Calculated properties

rev-vdW-DF2 gives the band of the C-H stretch of CH2 bonded to Al and C (the higher in wavenumber of 2 such; one mode per cell) at the reacting site after the step O-H* + AlEt3 → O-AlEt2* + C2H6 on ($\bar{1}$11) facet of monoclinic HfO$_2$ hydroxylated to 2.3 terminal and 2.3 bridging OH sites per nm² (1.3 nm² cell) (remark: not checked against measurements; the product may have lower forms) an absolute IR intensity A per cell (E-field perpendicular to the surface) of 8.8 km/mol.
r2SCAN on HSE06 geometries gives C on Ge's site next to N on Ge's site in diamond-cubic Ge in Fd-3m (at the measured lattice, charge 0, spin 1/2, about C3v symmetry, nucleus: C with 3 Ge at 1.99 Å, part of the defect and with the most spin) (remark: in a test radical the isotropic part was over 25% off the all-electron value) an A$_{iso}$(¹³C) of 152 MHz and a ¹³C anisotropic hyperfine parameter b (A∥ = a + 2b) of 55.5 MHz.
DD-RSH-CAM predicts that Bi on Al's site in GaAl7N8 in Cm (an ordered alloy, on the 4b site with 4 N neighbours at a mean 1.89 Å) has a 0–0 transition energy for hole capture starting from charge state 0 of 3.25 eV, a relaxation energy E$_{rel}$ (hole capture, initial charge 0) of 0.72 eV, a mean phonon energy E$_{ph}$ for capture of a hole by the 0 charge state of 69 meV, a S (Huang–Rhys, lower bound) for h⁺ capture at q = 0 of 10.5, a classical energy barrier for hole capture by multiphonon emission at charge 0 of 2.22 eV and a free-to-bound emission peak (radiative hole capture, initial q = 0) of 2.53 eV.
DFT (r2SCAN) predicts that tantalum in an interstitial position ($\mathrm{Ta_{i}}$) in sapphire (alumina) (net spin 2 μB at charge -1 and 1 μB at charge -2, in a metastable form at charge -1) (remark: one charge is never the lowest (negative U); such barriers missed their lab check, and real ones can be far lower) has a classical electron trapping barrier from configuration-coordinate potential energy curves, defect charge -1 before capture of 0.12 eV and a Marcus activation energy for electron capture by the defect in charge state -1 of 0.11 eV.
DFT (r2SCAN) predicts that an O atom (bonded to 2 Ga and 1 Zn; to 2 Ga and 2 Zn without the defect; 3.85 Å from the defect) at interstitial H (charge +1; as a hydroxyl; nearest metals Zn at 2.4 Å, Zn at 2.5 Å, Ga at 2.6 Å, Zn at 2.7 Å and Ga at 3.0 Å) in amorphous gallium zinc oxide with an atomic Ga:Zn ratio of 2:1 (remark: not checked against measurements; a learned potential made the glass; includes a lasting rearrangement of the glass; without the cell's charged background, about 0.2 eV higher per unit of positive charge; with the core hole its sign may differ) has an O 1s binding energy shift without final-state effects, relative to the O average in the defect-free film of 0.14 eV and an O 1s binding energy shift in the initial-state approximation, relative to the same atom without the defect of 0.03 eV.
r2SCAN+rVV10 gives the reaction H* + H* → H2(g) (recombinative desorption) at two top atoms that face each other across a trough (In-H and Sb-H) on otherwise clean InSb(110) surface (1.80 nm² cell) (remark: this method missed its lab check on barriers) a barrier height of 0.59 eV and a reverse reaction barrier relative to the adsorbed product state of 1.30 eV.
DD-r2SCAN + one-dimensional multiphonon theory with HSE06 coupling predicts that a platinum atom occupying a zinc lattice site (PtZn) in wurtzite zinc oxide (net spin 1 μB at charge +1 and 0 μB at charge 0) (remark: the spin is unsure; from an extrapolated curve; such values missed their lab check badly, and real capture can be far faster) has a direct multiphonon-emission cross section for valence-band hole capture at 300 K, q = 0 of 1.9e-20 cm².
r2SCAN+rVV10 predicts that the reaction Si-H + H2 → Si-H + H2 of one molecule with one Si-H bond in silicon-rich hydrogenated amorphous silicon nitride (SiN:H) with 13% H (modelled as Si52N56H16) (at one 1.49 Å bond picked as typical, with the attacked Si bonded to 1 H, 1 N and 2 Si, and the leaving H to 1 Si) (remark: the glass is a bond-switching model; other bonds change too) has a zero-point vibrational energy (ZPVE) correction to the saddle-point energy relative to the free molecule and the gas-free glass of 0.10 eV.
HSE06 ΔSCF on r2SCAN+rVV10 geometries gives a C atom (in C5CrO5; bonded to O and Cr; C-O 1.15 Å, C-Cr 1.89 Å; one of 4 alike) of the adsorbed product of the step Cr(CO)6 → Cr(CO)5* + CO on α-cristobalite SiO$_2$ (101) with silanol number α$_{OH}$ = 4.9 nm⁻² (single silanols) (coverage 0.61 per nm²) (remark: not checked against measurements; the product may have lower forms; less sure, as electrons probably drifted into a level that the hole pulls down) a change in carbon 1s binding energy from that of carbon bonded to oxygen and chromium in Cr(CO)$_6$ vapor of -1.18 eV.
DFT (PBEsol) gives the band of the Al-O stretch of O bonded to Al, Ga and Zn (mixed with the skeletal bend at Ga bonded to five O; one mode per cell) at the reacting site before the step O-AlMe(OiPr)* + H2O → O-Al(OH)(OiPr)* + CH4 (earlier: AlMe2(OiPr) monomer binds at O-H and loses Me as CH4) on amorphous InGaZnO$_4$ surface with 6.9 OH groups per nm² (1.2 nm² cell) (remark: such values missed their lab check in r2SCAN+rVV10; one small patch, and a learned potential made the glass) a wave number (harmonic) of 817 cm⁻¹.
transition-state theory on rev-vdW-DF2//r2SCAN+rVV10 predicts that the etch step *Ti + *OH + HCl(g) → *Ti-Cl + H2O(g) (HCl turning OH into H2O) on hydroxylated anatase TiO2(001), with 4.7 terminal OH per nm² (1.28 nm² cell) (remark: not checked against measurements; the products lie above the transition state) has a lg(r/s⁻¹) per free surface site at 25 °C, starting from the gas at a pressure of 1 Torr of 0.7, a lg(r/s⁻¹) per free surface site at 250 °C, starting from the gas at a pressure of 1 Torr of 1.1, a lg(r/s⁻¹) per free surface site at 600 °C, starting from the gas at a pressure of 1 Torr of 1.3, a log10(k/s⁻¹) from the adsorbed state at 25 °C of 2.9, a log10(k/s⁻¹) from the adsorbed state at 250 °C of 6.8 and a log10(k/s⁻¹) from the adsorbed state at 600 °C of 8.7.
transition-state theory on r2SCAN+rVV10 predicts that a single Ta adatom on Pt(100) (remark: this method missed its lab check on barriers; the adatom is metastable, as it's lower once it enters or rearranges the surface) has a jump rate per path along the easiest diffusion direction at 25 °C of 1.1e-25 s⁻¹, a jump rate per path along the easiest diffusion direction at 100 °C of 3.6e-18 s⁻¹, a jump rate per path along the easiest diffusion direction at 250 °C of 1.3e-09 s⁻¹ and a jump rate per path along the easiest diffusion direction at 400 °C of 7.4e-05 s⁻¹.
DFT (r2SCAN) predicts that Mg segregated to the coincidence interface between Cu(111) and Al-terminated wurtzite AlN(0001) (most stable site, one solute atom per 0.72 nm², matched at 13:9 surface cells, rotated by 13.9°, AlN strained by -2.2% and -2.2%) (remark: an idealized interface, with no sites tried inside the AlN) has a nearest Cu neighbor distance of the Mg solute of 2.58 angstrom, a QTAIM charge of the Mg solute of 1.59 e, a local magnetic moment of the Mg solute from Hirshfeld analysis of 0.00 μ_B and a Voronoi atomic volume of segregated Mg of 12.5 Å³.
ωB97X-D3(BJ) gives the reactant complex of the gas-phase protolysis MoH(CH3O)Cp2 + CH3OH → Mo(CH3O)2Cp2 + H2 (singlet) a H–H distance (bond formed in the reaction) of 2.55 angstrom and a H–H Mayer bond order (bond formed in the reaction) of 0.00.
rev-vdW-DF2 gives the reaction CH3OH* → CH3O* + H* on Ir(211) precovered with 1.6 acac per nm² (1.82 nm² cell, acac: acetylacetonate) (remark: this method missed its lab check on clean surfaces' barriers; the layer has a lower arrangement that the search missed; the barrier may be too high, as the path starts above the reactants' lowest state; the search may have missed a lower arrangement of the layer) a transition-state energy relative to the adsorbed reactant of 0.89 eV and a reverse barrier referenced to the products adsorbed separately of 1.37 eV.
r2SCAN on PBEsol geometries gives randomly placed Mo atoms on Ti sites in TiSi2 in Fddd (11.9 per 100 lattice sites, or 36% of the Ti sites) a N(E$_F$) of 0.33 states/(eV atom).